Computed values

PBEsol run on Sr2CaF6 (space group Immm), +1.2% biaxial strain in the (001) plane (remark: without LO-TO splitting) finished: highest phonon wavenumber at q = 0 (without LO–TO splitting) = 338 cm⁻¹
PBE+D3(BJ) run on Mg2GeSnN4 (space group Pc, no. 7), +2% equibiaxial strain in (001), other strain components zero finished: conduction-band effective mass = 0.18 m_0
PBEsol run on Sc3GaAl2N6 (space group Cm, no. 8), [100]–[001] shear strain: +1.12% finished: mean nearest-neighbour distance = 1.956 Å, shortest center-to-vertex distance in the Sc coordination polyhedron = 2.029 Å, longest center-to-vertex distance in the Sc coordination polyhedron = 2.163 Å
HSE06@PBE run on MgZn3S2Se2 (space group P3m1) finished: computed direct band gap = 2.852 eV
EAM (force field) run on L10 AuCu (space group P4/mmm, no. 123), -1% equibiaxial strain in (001) (remark: doubtful: it relaxed to a cell whose proportions differ from the given one's by over 8%) finished: lowest zone-center optical phonon frequency (negative if imaginary) = 132.6 cm⁻¹
PBE run on YGa2 (space group P6/mmm, no. 191) finished: C13 = 42.93 GPa, C33 = 82.51 GPa, C44 = 53.72 GPa, Poisson's ratio (Voigt–Reuss–Hill average) = 0.218, polycrystalline longitudinal sound velocity = 4.836 km s⁻¹, v_t (polycrystal) = 2.905 km s⁻¹
r2SCAN+D3(BJ) run on wurtzite ZnSe (space group P6_3mc, no. 186) finished: computed direct band gap = 1.994 eV [experimental value: band gap = 2.8 eV (wurtzite, 0 K, direct)]
PBE run on Fe3Ni2 (space group C2/m, no. 12), ε = -2.25% along [001], all other strain components zero finished: density of states N(E) averaged over approximately E_F ± 0.2 eV = 1.006 states/eV per atom, near-E_F spin polarization = -53.35 %, maximum atom-resolved spin moment = 2.477 μB [experimental value: unstrained Fe0.6Ni0.4 (alloy, Fm-3m): ordered moment = 2.44 μB (polycrystal, for Fe, 298 K, disordered, neutron scattering)]